DFT results

We ran r²SCAN on orthorhombic Y₃Pt₂Ag (#65) and found that its yttrium 4d density of states at the Fermi energy per eV per yttrium atom is 0.67, its platinum 5d density of states at the Fermi energy per eV per platinum atom is 0.21 and its silver 4d density of states at the Fermi energy per eV per silver atom is 0.078.
When TiTc4Al (Cmmm) is calculated with r²SCAN, the titanium 3d density of states at the Fermi energy per eV per titanium atom is 0.29, the technetium 4d density of states at the Fermi energy per eV per technetium atom is 0.42 and the aluminum 3p density of states at the Fermi energy per eV per aluminum atom is 0.12.
When orthorhombic Sc₇Au₃N₂ (#65) is calculated with r²SCAN, the scandium 3d density of states at the Fermi energy per eV per scandium atom is 1.18, the gold 5d density of states at the Fermi energy per eV per gold atom is 0.095 and the nitrogen 2p density of states at the Fermi energy per eV per nitrogen atom is 0.027.
When monoclinic BaSbSe₃ (#14) is calculated with r2SCAN+rVV10, the barium 5d density of states at the Fermi energy per eV per barium atom is 0.012, the antimony 5s density of states at the Fermi energy per eV per antimony atom is 0.036, the antimony 5p density of states at the Fermi energy per eV per antimony atom is 0.026 and the selenium 4p density of states at the Fermi energy per eV per selenium atom is 0.062.
When tetragonal FeCoP (#129) is calculated with r²SCAN, the iron 3d density of states at the Fermi energy per eV per iron atom is 0.59, the cobalt 3d density of states at the Fermi energy per eV per cobalt atom is 0.36 and the phosphorus 3p density of states at the Fermi energy per eV per phosphorus atom is 0.093.
When orthorhombic Ba₆AgAu₂ (#58) is calculated with r²SCAN, the barium 5d density of states at the Fermi energy per eV per barium atom is 0.70, the silver 4d density of states at the Fermi energy per eV per silver atom is 0.016 and the gold 5d density of states at the Fermi energy per eV per gold atom is 0.021.
We ran r2SCAN+U+rVV10 on monoclinic NaV₂Br₆ (#12) and found that its vanadium 3d density of states at the Fermi energy per eV per vanadium atom is 1.48 and its bromine 4p density of states at the Fermi energy per eV per bromine atom is 0.10.
We ran r2SCAN+rVV10 on monoclinic La₅As₄Te (#12) and found that its lanthanum 5d density of states at the Fermi energy per eV per lanthanum atom is 0.37, its lanthanum 4f density of states at the Fermi energy per eV per lanthanum atom is 0.047, its arsenic 4s density of states at the Fermi energy per eV per arsenic atom is 0.001, its arsenic 4p density of states at the Fermi energy per eV per arsenic atom is 0.058, its tellurium 5s density of states at the Fermi energy per eV per tellurium atom is 0.001 and its tellurium 5p density of states at the Fermi energy per eV per tellurium atom is 0.043.
We ran r²SCAN on cubic YAgPd₆O₈ (#200) and found that its silver 4d density of states at the Fermi energy per eV per silver atom is 0.005, its yttrium 4d density of states at the Fermi energy per eV per yttrium atom is 0.003, its palladium 4d density of states at the Fermi energy per eV per palladium atom is 0.31 and its oxygen 2p density of states at the Fermi energy per eV per oxygen atom is 0.058.
We ran r²SCAN on orthorhombic Mn₂FeCoP₂ (#26) and found that its manganese 3d density of states at the Fermi energy per eV per manganese atom is 0.48, its iron 3d density of states at the Fermi energy per eV per iron atom is 0.63, its cobalt 3d density of states at the Fermi energy per eV per cobalt atom is 0.51 and its phosphorus 3p density of states at the Fermi energy per eV per phosphorus atom is 0.16.
We ran r²SCAN on rhombohedral V₂Mo₂Al₃ (#166) and found that its vanadium 3d density of states at the Fermi energy per eV per vanadium atom is 1.46, its molybdenum 4d density of states at the Fermi energy per eV per molybdenum atom is 0.84 and its aluminum 3p density of states at the Fermi energy per eV per aluminum atom is 0.25.
When rhombohedral Nb₆Al₇ (#166) is calculated with r²SCAN, the niobium 4d density of states at the Fermi energy per eV per niobium atom is 1.14 and the aluminum 3p density of states at the Fermi energy per eV per aluminum atom is 0.16.
When tetragonal Ir₂VGa (#123) is calculated with r²SCAN, the iridium 5d density of states at the Fermi energy per eV per iridium atom is 0.28, the vanadium 3d density of states at the Fermi energy per eV per vanadium atom is 0.78, the gallium 4s density of states at the Fermi energy per eV per gallium atom is 0.018 and the gallium 4p density of states at the Fermi energy per eV per gallium atom is 0.083.
When orthorhombic YPdAl (#62) is calculated with r²SCAN, the yttrium 4d density of states at the Fermi energy per eV per yttrium atom is 0.57, the palladium 4d density of states at the Fermi energy per eV per palladium atom is 0.12 and the aluminum 3p density of states at the Fermi energy per eV per aluminum atom is 0.43.
We ran r²SCAN on monoclinic Ca₈Cu₂Ga (#8) and found that its calcium 3d density of states at the Fermi energy per eV per calcium atom is 0.47, its copper 3d density of states at the Fermi energy per eV per copper atom is 0.034, its gallium 4s density of states at the Fermi energy per eV per gallium atom is 0.016 and its gallium 4p density of states at the Fermi energy per eV per gallium atom is 0.70.
When tetragonal ZrNb₂Pd₉ (#139) is calculated with r²SCAN, the zirconium 4d density of states at the Fermi energy per eV per zirconium atom is 0.53, the niobium 4d density of states at the Fermi energy per eV per niobium atom is 0.82 and the palladium 4d density of states at the Fermi energy per eV per palladium atom is 0.13.